hexagonal Mg15Mn [P-6m2, hexagonal]; BLYP; density of states within about 0.4 eV of the Fermi level 0.462 states/eV per atom; spin polarisation near the Fermi level -22.93 %; largest spin moment on one atom 3.552 μB
MnFeCoNi [I-4m2], neutral Fe-on-Ni antisite, 32-atom cell; DFT (PBEsol) (remark: doubtful); density of states within about 0.4 eV of the Fermi level 1.304 states/eV per atom; spin polarisation near the Fermi level 26.55 %; net spin moment of the cell 29.43 μB; largest spin moment on one atom 1.946 μB
MnNi2Zn [P4/mmm], Fe substituting for Mn, 1 in 8; DFT (PBEsol); density of states within about 0.4 eV of the Fermi level 0.544 states/eV per atom; spin polarisation near the Fermi level -25.75 %; net spin moment of the cell 36.15 μB; largest spin moment on one atom 3.446 μB
triclinic Hf4Ga2S [P-1, triclinic]; DFT (PBEsol); density of states within about 0.4 eV of the Fermi level 0.585 states/eV per atom
tetragonal Sc2IrO6 [P4_2/mnm, tetragonal]; DFT (PBEsol); density of states within about 0.4 eV of the Fermi level 0.613 states/eV per atom
Ti2NbSb [P4/mmm]; DFT (PBEsol); density of states within about 0.4 eV of the Fermi level 0.790 states/eV per atom; shear modulus (Hill average) 72.94 GPa; Young's modulus (Hill average) 186.5 GPa; elastic constant C11 216.6 GPa; elastic constant C12 111.6 GPa; elastic constant C13 82.83 GPa
rhombohedral Na2AgPbCl6 [R3, rhombohedral], neutral antisite Ag on the Na sublattice (Ag_Na) (site 2 of 2), 30-atom supercell; r2SCAN+rVV10; density of states within about 0.4 eV of the Fermi level 0.349 states/eV per atom
cubic PdAl2 [Fm-3m, cubic], Al-site Sb (Sb_Al), on 1 of 32 sublattice sites; rVV10 (remark: doubtful); density of states within about 0.4 eV of the Fermi level 0.338 states/eV per atom
cubic CrPt7 [Fm-3m, cubic]; LDA (VWN); density of states within about 0.4 eV of the Fermi level 1.306 states/eV per atom; spin polarisation near the Fermi level 24.35 %; largest spin moment on one atom 2.786 μB
tetragonal Ti4IrRh [P4/mmm, tetragonal], neutral Ti vacancy (V_Ti) (next to 1 Ir, 4 Rh and 9 Ti), 24-atom supercell; hybrid DFT (HSE06); density of states within about 0.4 eV of the Fermi level 0.522 states/eV per atom
monoclinic Sn2Si5C [Pm, monoclinic], C-site Al (Al_C), on 1 of 4 sublattice sites; hybrid DFT (HSE06); density of states within about 0.4 eV of the Fermi level 0.119 states/eV per atom
L12 PdCu3 [Pm-3m, cubic], Pd-site Sc (Sc_Pd), on 1 of 8 sublattice sites; DFT (r2SCAN); density of states within about 0.4 eV of the Fermi level 0.347 states/eV per atom